| crystal | case | method | remark | Cr-C distance (center to ligand) [Å] | Cr-N distance [Å] | smallest C-Cr-C angle [degrees] | largest C-Cr-C angle [degrees] | smallest C-Cr-N angle [degrees] | largest C-Cr-N angle [degrees] |
|---|---|---|---|---|---|---|---|---|---|
| gaseous Cr(CO)4(NMe3)⁺ | quartet, cation of: tetracarbonyl(trimethylamine)chromium | ωB97X-D3(BJ) | a ground state's spin is unsure | 2.016 | 2.196 | 88 | 159 | 99 | 102 |